{"compound": "monoclinic HfO2", "space_group": "#14", "system": "complex formed by Al incorporated on the Hf sublattice and Si incorporated on the Hf sublattice", "method": "HSE06", "remark": "some electrons of Al_Hf–Si_Hf(-3) may be the host's own; some electrons of Si_Hf(-2) may be the host's own", "association energy (positive = bound) for Fermi energy at the conduction band edge [eV]": 0.05}